Within DFT (PBEsol), La$_{3}$W$_{2}$N$_{6}$ (lanthanum tungsten nitride) (I4/mmm) is found to have a mean atomic volume of 14.2 A^3/atom.